DFT results

Pt₃Se₅Te₃V (No. 156), In replacing Pt (site 3 of 3), sublattice concentration 1/9 by PBEsol+DMFT → maximum dynamically screened moment of a d shell in the paramagnetic state 1.948 μ_B, largest instantaneous d-shell magnetic moment 2.467 μ_B
Ge₃Pt₅Si₂Ti₅ (No. 160), Au replacing Pt (site 2 of 5), doped with 20% gold by PBEsol+DMFT → maximum dynamically screened moment of a d shell in the paramagnetic state 0.562 μ_B, largest instantaneous d-shell magnetic moment 1.701 μ_B
intermetallic FePd₅Cu₆(001) slab (No. 71), film thickness 5.7 Å by PBEsol+DMFT → maximum dynamically screened moment of a d shell in the paramagnetic state 2.777 μ_B, largest instantaneous d-shell magnetic moment 2.892 μ_B
intermetallic W₆IrCo (No. 200), Au replacing Ir, sublattice concentration 1/4 by PBEsol+DMFT → maximum dynamically screened moment of a d shell in the paramagnetic state 0.448 μ_B, largest instantaneous d-shell magnetic moment 1.548 μ_B
Li₃RuO₄ (lithium ruthenium oxide) (No. 13), neutral Li-site vacancy (site 1 of 3), 32-site supercell by PBEsol+DMFT → maximum dynamically screened moment of a d shell in the paramagnetic state 2.299 μ_B, largest instantaneous d-shell magnetic moment 2.624 μ_B
Z phase (CrNTa) by PBEsol+DMFT → maximum dynamically screened moment of a d shell in the paramagnetic state 0.094 μ_B, largest instantaneous d-shell magnetic moment 1.871 μ_B, quasi-particle mass in units of the bare band mass 1.192
intermetallic Co₃Cu₂(101̄1) slab (No. 166), film thickness 6.4 Å by PBEsol+DMFT → maximum dynamically screened moment of a d shell in the paramagnetic state 1.468 μ_B, largest instantaneous d-shell magnetic moment 1.819 μ_B, quasi-particle mass in units of the bare band mass 3.566
W3MoCrN5 (P3m1), Sn substituting for Mo, 1 in 4 by PBEsol+DMFT → maximum dynamically screened moment of a d shell in the paramagnetic state 1.189 μ_B, largest instantaneous d-shell magnetic moment 2.295 μ_B
intermetallic Co₃Pt₄Ni (No. 139), neutral Co-site vacancy (next to 4 Ni and 8 Pt), 32-site supercell by PBEsol+DMFT → maximum dynamically screened moment of a d shell in the paramagnetic state 1.587 μ_B, largest instantaneous d-shell magnetic moment 1.905 μ_B
HfMoO₄ (hafnium molybdenum oxide) (No. 65), neutral Hf-site vacancy, 24-site supercell by PBEsol+DMFT → maximum dynamically screened moment of a d shell in the paramagnetic state 0.951 μ_B, largest instantaneous d-shell magnetic moment 1.679 μ_B
intermetallic CoPt₃ (No. 123) by PBEsol+DMFT → maximum dynamically screened moment of a d shell in the paramagnetic state 1.398 μ_B, largest instantaneous d-shell magnetic moment 1.823 μ_B, quasi-particle mass in units of the bare band mass 2.384
Ba₃Fe₂SnO₉ (barium iron tin oxide) (No. 123), neutral O-site vacancy (site 4 of 4), 30-site supercell by PBEsol+DMFT → maximum dynamically screened moment of a d shell in the paramagnetic state 4.594 μ_B, largest instantaneous d-shell magnetic moment 4.636 μ_B
HfSSe₃Ti (No. 156), I replacing Se (site 6 of 6), sublattice concentration 1/18 by PBEsol+DMFT → maximum dynamically screened moment of a d shell in the paramagnetic state 0.061 μ_B, largest instantaneous d-shell magnetic moment 1.456 μ_B
cubic BaMoO₃ by PBEsol+DMFT → maximum dynamically screened moment of a d shell in the paramagnetic state 0.619 μ_B, largest instantaneous d-shell magnetic moment 1.809 μ_B, quasi-particle mass in units of the bare band mass 1.622
CsCl-type nickel monoaluminide by PBEsol+DMFT → maximum dynamically screened moment of a d shell in the paramagnetic state 0.040 μ_B, largest instantaneous d-shell magnetic moment 0.931 μ_B
intermetallic MnRh₆Al₅ (No. 65) by PBEsol+DMFT → maximum dynamically screened moment of a d shell in the paramagnetic state 3.972 μ_B, largest instantaneous d-shell magnetic moment 4.073 μ_B
ZrTiSe2Te2 (P2/m), sheet, 1 layer by PBEsol+DMFT → maximum dynamically screened moment of a d shell in the paramagnetic state 0.095 μ_B, largest instantaneous d-shell magnetic moment 1.498 μ_B, quasi-particle mass in units of the bare band mass 1.103
AlB2-type hafnium diboride, Cr replacing Hf, sublattice concentration 1/8 by PBEsol+DMFT → maximum dynamically screened moment of a d shell in the paramagnetic state 1.021 μ_B, largest instantaneous d-shell magnetic moment 2.226 μ_B
AsCaNi₂Si (No. 107) by PBEsol+DMFT → maximum dynamically screened moment of a d shell in the paramagnetic state 0.075 μ_B, largest instantaneous d-shell magnetic moment 0.965 μ_B
intermetallic Fe₄Pt₂Pd₃(001) slab (No. 12), film thickness 15.3 Å by PBEsol+DMFT → maximum dynamically screened moment of a d shell in the paramagnetic state 2.920 μ_B, largest instantaneous d-shell magnetic moment 3.039 μ_B
intermetallic Ti₄CoPd (No. 123), neutral Co-site vacancy, 24-site supercell by PBEsol+DMFT → maximum dynamically screened moment of a d shell in the paramagnetic state 0.377 μ_B, largest instantaneous d-shell magnetic moment 1.671 μ_B
CCrHfN (No. 123), Si replacing C, sublattice concentration 1/8 by PBEsol+DMFT → maximum dynamically screened moment of a d shell in the paramagnetic state 2.795 μ_B, largest instantaneous d-shell magnetic moment 3.095 μ_B
Al₂CoHf₂Ir₂Ni (No. 115) by PBEsol+DMFT → maximum dynamically screened moment of a d shell in the paramagnetic state 0.705 μ_B, largest instantaneous d-shell magnetic moment 1.518 μ_B
intermetallic MnIr₄(110) slab (No. 87), film thickness 4.2 Å by PBEsol+DMFT (remark: not the ground state) → maximum dynamically screened moment of a d shell in the paramagnetic state 3.285 μ_B, largest instantaneous d-shell magnetic moment 3.517 μ_B